We ran r2SCAN+rVV10 on Ti(OMe)4 adsorbed on Si(111), with one H on each top Si atom (non-dissociative adsorption, θ = 0.87 nm⁻²) and found that its shortest nonbonded distance from adsorbate Ti to surface H is 3.21 Å and its largest change in Ti-O bond length on adsorption is 0.017 Å.
When Ti(OiPr)4 adsorbed on Ge(100)-(2×1), with one H on each dimer atom (non-dissociative adsorption, θ = 0.39 nm⁻²) is calculated with r2SCAN+rVV10, the shortest nonbonded distance from adsorbate Ti to surface H is 2.69 Å and the largest change in Ti-O bond length on adsorption is 0.013 Å.